With mTASK, we obtain for cubic AlLuF6 (Fm-3m, No. 225) (remark: doubtful) a me* of 4.92 m0.

Calculations on the (111) cubic ZrRb2Br6 surface (Fm-3m, No. 225) (18.4 Å film) with LDA yield a calculated direct band gap of 2.731 eV.

Calculations on the (10-10) surface of PdNiF6 (R-3) (5.7 Å film) with HSE12 yield a largest local magnetic moment (spin contribution) of 1.737 μ_B.

With SG4, we obtain for the (010) monoclinic ZnIrZr2 surface (P2_1/m, No. 11) (8.6 Å film) a work function Φ of 3.85 eV.

Calculations on the (100) tetragonal Al3Ti2 surface (I4/mmm, No. 139) (5.6 Å film) with HSE06 yield a calculated band gap of 0.00 eV.

Calculations on a neutral vacant selenium site (site 3 of 3) in rhombohedral CdSe (R3m, No. 160) (42-atom cell, Cd-rich) with r²SCAN+rVV10+SOC (remark: doubtful: it includes the strain energy of another functional's geometry) yield a defect formation energy of 1.92 eV.

With vdW-DF-C09, we obtain for a bromine-for-iodine substitution (site 2 of 2) in rhombohedral BiInRb2I6 (R3, No. 146) (1 in 24) (remark: doubtful: it includes the strain energy of another functional's geometry) a ΔE_sub of -0.28 eV.

Calculations on tetragonal Bi2Sr2KCs (P4mm, No. 99) with PBEsol yield a me* of 0.16 m0.

With r²SCAN+D3(BJ), we obtain for a sheet of trigonal ZnPbTe2 (P3m1, No. 156) (2 layers) a me* of 0.11 m0.

Calculations on the (100) tetragonal SnScSr surface (P4/nmm, No. 129) (4.8 Å film) with r2SCAN yield a surface energy σ of 0.81 J m-2.

Calculations on VCu7Ru (Imm2) with r²SCAN+D3(BJ)-ATM yield a calculated band gap of 0.00 eV.

Calculations on monoclinic Sn2Ag5CuSb2 (Pm, No. 6) with optB88-vdW (remark: doubtful: it includes the strain energy of another functional's geometry) yield an energy of mixing ΔE_mix (reference states: Ag3SnSb and Cu3SnSb, both in space group P21/m) of 3.072 meV per atom.

Calculations on a tellurium-for-tantalum substitution in trirutile VTa2O6 (25% Te) with HISS (remark: not the ground state; doubtful) yield a calculated widest DOS gap near the Fermi level EF of 2.281 eV.

Calculations on a neutral Ba vacancy in Ba2Ag6As5 (I4/mmm) (26-atom cell, from the pure elements) with r²SCAN+SOC (remark: doubtful: it includes the strain energy of another functional's geometry) yield a defect formation energy of 3.82 eV.

With r2SCAN, we obtain for the (100) tetragonal Ag8Ge surface (I4/mmm, No. 139) (12.9 Å film) an average DOS within approximately ±0.2 eV of the Fermi level of 0.274 states/eV per atom.

Calculations on rhombohedral Ni2PtTe3S3 (R3, No. 146) with r²SCAN+rVV10 yield a ρ of 7.535 g cm⁻³, a ⟨dNN⟩ of 2.419 angstrom, a lattice parameter a of 6.385 angstrom, a c lattice constant of 14.82 angstrom and a mean S–neighbor distance (3 nearest neighbors) of 2.391 angstrom.